With DD-r2SCAN, we obtain for a magnesium substitutional on aluminum (Mg_Al) in α-Al2O3 [R-3c] (total magnetic moment 2 μB for q = +1 and 1 μB for q = 0) (remark: from an extrapolated curve; such values missed their lab check) a relaxation energy (charge +1, from the geometry of charge 0) of 1.60 eV and a Huang Rhys factor (charge +1, from the geometry of charge 0) of 26.